According to r²SCAN, the Σ3 (112)[1-10] symmetric tilt grain boundary in L1₂ Al3Sc with Ru at the Al site (solute coverage of 1.22 nm⁻²) has a shortest Ru-Al distance of 2.56 Å, a shortest Ru-Sc distance of 2.74 Å, a Bader charge of the Ru solute of -3.16 e and an expansion normal to the boundary, relative to the clean one of 0.00 Å.